We ran r²SCAN+rVV10 on the removal of one surface atom as ZnF2(g) on initially bare (10-10) surface of wurtzite ZnO, with 6.0 nm⁻² O each replaced by 2 F (1.34 nm² cell) (remark: not checked against measurements; an upper bound) and found that its ΔE_removal at the most favorable site found, with any ligands drawn from the surface is 3.92 eV. We ran HSE06 on the fluorine–oxygen complex (F(C)–O(i)) in 4H-SiC (in its lowest form at each charge) (remark: not checked against measurements) and found that its hydrostatic strain-induced shift in formation energy for charge state q = +1 at ΔV/V = -1.5%, with E_F at the valence band maximum is 210 meV, its hydrostatic strain-induced shift in formation energy for charge state q = +1 at ΔV/V = +1.5%, with E_F at the valence band maximum is -204 meV, its strain-induced shift in formation energy under -2% in-plane biaxial strain on (001), q = +1, E_F = E_VBM is 484 meV, its strain-induced shift in formation energy under +2% in-plane biaxial strain on (001), q = +1, E_F = E_VBM is -401 meV, its change in defect formation energy at -1% strain under uniaxial stress along [100] for charge state +1, most favorable orientation, Fermi level at the VBM is 61 meV and its change in defect formation energy at +1% strain under uniaxial stress along [100] for charge state +1, most favorable orientation, Fermi level at the VBM is -110 meV. We ran PBEsol ΔSCF on r²SCAN+rVV10 geometries on a surface Ru atom (bonded to 6 Al and 4 Ru, and to O of the adsorbate; 0.1 Å above the adsorbate-free surface's top heavy atom; one of 2 alike) beside reacted N2O (split into N2 (on Ru) and O (on Al and Ru)) on clean RuAl(110) (coverage 1.00 per nm²) (remark: its lab check passed, but had no case like this; other products may be lower) and found that its ruthenium 3d5/2 core-electron binding energy shift (ΔCEBE) from the same level in the substrate is 0.37 eV. When the gas-phase dissociative electron attachment e⁻ + TiCpCl2 → TiCpCl⁻ + Cl is calculated with r²SCAN-D4//ωB97X-D3(BJ) (remark: not checked against measurements; a ground state's spin is unsure), the reaction threshold energy from thermochemistry at 0 K is 3.86 eV. We ran rev-vdW-DF2 on the band of the bend of SiH bonded to three Si (2 modes per cell) at the reacting site after the step SiH4(g) → SiH3* + H* (at two bonded surface atoms (bare Si and bare Si)) on H/Si(110) (H-capped everywhere but the reacting site) (1.3 nm² cell) (remark: not checked against measurements; the product may have lower forms) and found that its IR intensity per cell from the dynamic dipole normal to the surface is 1.4 km/mol. We ran r²SCAN-D4//ωB97X-D3(BJ) on gaseous Ga(OEt) (name: ethoxogallium) (remark: not checked against measurements) and found that its vertical ionization energy is 8.96 eV and its adiabatic ionization potential is 8.79 eV. We ran r²SCAN + transition-state theory with a kT/h prefactor on regular O atom near the a-HfO2/a-InGaZnO4 interface (0.1 Å into the amorphous InGaZnO4 from interface 2, total charge +1, reaction: O-H → H on another O, sought towards the channel's middle) (remark: one path at one site in one model; not checked against measurements) and found that its lg(k_f/s⁻¹), ZPE-corrected, at 125 °C is 1.2, its lg(k_f/s⁻¹), ZPE-corrected, at 400 °C is 6.2, its decadic logarithm of the ZPVE-corrected rate constant of the reverse reaction in s⁻¹ at 125 °C is 0.7 and its decadic logarithm of the ZPVE-corrected rate constant of the reverse reaction in s⁻¹ at 400 °C is 5.9. When the reaction Al(Me-amd)I* → AlI* + Me-amd* on Al/Rh-terminated RhAl(110) (Me-amd: N,N'-dimethylacetamidinate) is calculated with harmonic transition-state theory on rev-vdW-DF2 (remark: this method missed its lab check on barriers; a pose with a barely broken bond is lower; DFT didn't follow the whole path), the log10 of the forward rate coefficient in s⁻¹ at 200 °C is 3.3, the log10 of the forward rate coefficient in s⁻¹ at 300 °C is 4.5 and the log10 of the forward rate coefficient in s⁻¹ at 400 °C is 5.3. We ran PBEsol + Boltzmann transport with electron-phonon scattering on Li2MgPb [Fm-3m] (remark: the same calculation in r2SCAN missed its lab check) and found that its resistivity due to electron-phonon scattering at 295 K is 17.6 μΩ cm and its electron mean free path at 295 K, ρλ/ρ_ph is 10.1 nm. We ran ωB97M(2) with measured sublimation enthalpies on the deposition of Mo(s) from MoCl5(g) and 5/2 CH3CH(CH3)OH(g), releasing 5/2 CH3C(CH3)O(g) and 5 HCl(g) (remark: the same calculation in ωB97M-V missed its lab check) and found that its 298 K reaction enthalpy is 0.87 eV. We ran PBEsol on O randomly substituted for N in Ta2N [P-3m1, No. 164] (3.0 per 100 lattice sites, or 9% of the N sites) and found that its N(E_F) is 0.40 states/(eV atom). We ran ωB97M-V//ωB97X-D3(BJ) on the gas-phase protolysis CuCl + CH3CH(CH3)OH → Cu(CH3CH(CH3)O) + HCl (remark: this method missed its lab check on transition metals' reaction enthalpies) and found that its Δ_rH(298 K) is 121.9 kJ/mol, its ΔG_rxn (100 °C, 1 bar) is 127.8 kJ/mol, its ΔG_rxn (200 °C, 1 bar) is 129.8 kJ/mol, its ΔG_rxn (300 °C, 1 bar) is 131.7 kJ/mol and its ΔG_rxn (400 °C, 1 bar) is 133.6 kJ/mol. When CH3CH2CH2(ads) → CH3CH2CH(ads) + H(ads) on Si-terminated IrSi(011) (axes b < a < c) is calculated with r²SCAN+rVV10//rev-vdW-DF2 (remark: the same calculation in rev-vdW-DF2 missed its lab check), the barrier height from the adsorbed reactant to the transition state is 1.01 eV. When the gas-phase reaction WCl3(NMe2)3 → WCl3(NMe2)2 + NMe2 is calculated with a collision-limit estimate on r²SCAN-D4//PBE0-D3(BJ) (remark: not checked against measurements), the upper-bound log10 k(p→∞) at 200 °C, with k in s⁻¹ is -2.1, the upper-bound log10 k(p→∞) at 300 °C, with k in s⁻¹ is 1.8 and the upper-bound log10 k(p→∞) at 400 °C, with k in s⁻¹ is 4.6. When gaseous MoMe3⁺ (triplet, cation of: trimethylmolybdenum) is calculated with ωB97X-D3(BJ), the minimum Mo–C distance between central atom and ligand is 1.982 Å, the maximum centre-to-ligand Mo–C distance is 2.042 Å, the smallest ∠(C–Mo–C) is 108 ° and the ∠(C–Mo–C)_max is 111 °. When the formation of cyclo[CH(Si)CHCHCHCH]* and I* from cyclo[CH(SiI)CHCHCHCH]* on the Si termination of tetragonal MoSi2(112) is calculated with harmonic transition-state theory on rev-vdW-DF2 (remark: this method missed its lab check on barriers; close to its periodic image, so may depend on the cell's size; the saddle is mainly another motion than the bond's breaking), the log10 of the forward rate coefficient in s⁻¹ at 200 °C is 7.7, the log10 of the forward rate coefficient in s⁻¹ at 300 °C is 8.8, the log10 of the forward rate coefficient in s⁻¹ at 400 °C is 9.5 and the log10 of the reverse rate coefficient in s⁻¹ per surface site at 300 °C, for unit coverages of the reacting species is 7.9. We ran r2SCAN on w-AlN:Gd with Gd at 4.17% of cation sites (stress-free, one quasi-random Al46Gd2N48 cell, uniform polarization reversal through the layered hexagonal structure) and found that its spontaneous polarization P_s (half the switched charge along c) is 131.5 μC/cm². We ran LDA on polar orthorhombic ZrO2 (space group 29) with cation-site Yb at 12.5% and compensating O vacancies on 3.12% of the O sublattice (stress-free, one quasi-random Zr28Yb4O62 cell, single domain, axis 1 the long one and 3 along the polarization as counted from fluorite) (remark: not checked against measurements; the polar phase is strongly distorted; functionals disagree widely; the atoms moved further after the cell was relaxed, which leaves some stress) and found that its piezoelectric modulus e33 is 0.61 C/m². When COS adsorbate on a distorted, bare cubic TaN(100) slab (coverage 0.65 per nm², intact) is calculated with rev-vdW-DF2 (remark: the thin slab distorts; the surface is metastable, as it has a lower form; a bond of the surface opens), the minimum O-Ta distance between adsorbate O and surface Ta is 1.95 Å. When ScRhGe [P-62m, No. 189] (r2SCAN structure) is calculated with r2SCAN, the product of bulk resistivity and electron mean free path for current along a, with constant mean free path is 87.9 ×10⁻¹⁶ Ω m², the ρ₀λ product along c (constant mean free path approximation) is 6.94 ×10⁻¹⁶ Ω m² and the resistivity × mean free path (constant MFP, based on direction-averaged conductivity) is 18.0 ×10⁻¹⁶ Ω m². We ran r²SCAN with a full core hole on an O atom (neighbours In at 2.08 Å (which has 5 O), In at 2.12 Å (6 O), In at 2.14 Å (6 O)) in non-crystalline In2O3 (defect-free, quenched sample 2, 1 eV broadening, energy scale calibrated to ZnO's measured peak) (remark: such values missed their lab check; a learned potential made the glass) and found that its O K-edge absorption onset at a cross section of 0.25 Mb is 531.13 eV, its center of mass of the O K-edge XAS spectrum between 528 and 548 eV is 538.03 eV, its 1st peak energy in O K-XANES (of 2 peaks) is 532.5 eV and its energy of the 2nd of 2 maxima in the oxygen K-edge X-ray absorption spectrum is 537.8 eV. We ran HSE06 on V_O + H near the interface of a-Al2O3 on a-InGaZn4O7 (0.2 Å into the amorphous InGaZn4O7 from interface 2) (remark: one site in one model; a lower structure may be missing; the passivant doesn't stay bonded at the defect; includes a wider rearrangement of the stack; not checked against measurements) and found that its passivation energy with respect to molecular H2 for E_F at midgap of amorphous InGaZn4O7 (exothermic < 0) is -2.15 eV. When an O vacancy holding one H in amorphous InGaZnO4 of low density (5.53 g/cm³) (charge -1, with H bonded to In at 1.82 Å, and 2.70 Å from the nearest O) is calculated with r2SCAN (remark: a learned potential made the glass; this method's wavenumbers just missed their lab check), the top harmonic frequency among the H vibrations is 1445 cm⁻¹ and the Bader net charge on hydrogen is -0.46 e. When the gas-phase reaction Al(NMe2)2(OiPr) → Al(NMe2)2 + OiPr is calculated with a collision-limit estimate on r²SCAN-D4//PBE0-D3(BJ) (remark: not checked against measurements), the upper-bound log10 k(p→∞) at 200 °C, with k in s⁻¹ is -30.5, the upper-bound log10 k(p→∞) at 300 °C, with k in s⁻¹ is -21.6 and the upper-bound log10 k(p→∞) at 400 °C, with k in s⁻¹ is -15.4.